Calculated properties

orthorhombic TaSi (space group Cmmm, #65) by GGA-PBE => V/N 15.8 Å³/atom
monoclinic ordered GaSb₀.₇₅As₀.₂₅ (space group Cm, #8), ε_biax = +2% in the (001) plane by MACE-MPA-0 (machine-learned potential) => V/N 29.0 Å³/atom
tetragonal HfO₂ (hafnium(IV) oxide) (space group P4₂/nmc, #137), ε_biax = +2% in the (001) plane by GW (G0W0 from LDA) => calculated band gap Eg 6.17 eV [lab value: unstrained HfO2 (phase not stated): band gap 5.5 eV (approximate)]
orthorhombic PtPdGe₂ (space group Pmc2₁, #26) by MACE-MPA-0 (machine-learned potential) => softest optical mode frequency at q = 0 (negative if unstable) 54.16 cm^-1
tetragonal Ti₃NiLa₂O₁₀ (space group I-4m2, #119), ε_biax = +1.5% in the (110) plane by GGA-PBEsol => a-axis lattice constant 3.796 Å, cell parameter along the c axis 26.19 Å, volumetric mass density 5.636 g cm⁻³, mean distance to the closest neighbouring atom 1.980 Å, d_min(O–first shell) 1.826 Å, largest O–ligand distance in the first coordination shell 1.957 Å
orthorhombic Sn₈AuNi (space group C222, #21), +1.5% [001] uniaxial strain by GGA-PBE (remark: doubtful) => energy difference ΔE with respect to the unstrained lattice 1.517 meV/atom
orthorhombic PbSO₄ (plumbous sulfate) (space group Pmn2₁, #31) by GGA-PBEsol => me* 0.76 mₑ
tetragonal SnHfSi₂O₈ (space group I-4m2, #119) by SevenNet-0 (machine-learned potential) (remark: without LO-TO splitting) => maximum zone-center phonon frequency (no LO-TO splitting) 967 cm^-1
trigonal Ge₂Si (space group P3m1, #156), +1.5% [11-20] uniaxial strain by GFN1-xTB (tight binding) => V/N 23.7 Å³/atom
TiSSe, ultrathin sheet by DFT-LDA => work function Φ 5.63 eV
TiO2-II (space group Pbcn), -0.5% uniaxial strain along [001] by DFT-LDA => mh* (harmonic average over directions) 1.455 mₑ, energy difference ΔE with respect to the unstrained lattice 0.245 meV/atom, uniaxial tensile stress (negative in compression) -1.356 GPa [lab value: unstrained TiO2 (anatase, I41/amd): hole mass 0.8 m_e]
WTiSe2Te2 (space group P3m1) by PBE+rVV10L => V/N 23.9 Å³/atom
MgZnO2 (space group P3m1), +1% biaxial strain in the (0001) plane by DFT-LDA => strain component in the direction normal to (0001) -1.267 %
orthorhombic InOF (indium oxide fluoride) (space group Fddd, #70) by GGA-PBEsol => calculated band gap Eg 1.46 eV
rhombohedral NiBrI (space group R3m, #160), ε_biax = -1.5% in the (0001) plane by PBE+D3(BJ) => maximum local spin moment 1.250 μB, energy difference ΔE with respect to the unstrained lattice 3.585 meV/atom, avg. in-plane stress (+ = tension) -1.533 GPa
tetragonal Zn₅MgP (space group P4/mmm, #123) by GGA-PBEsol => ΔEf 0.01 eV/atom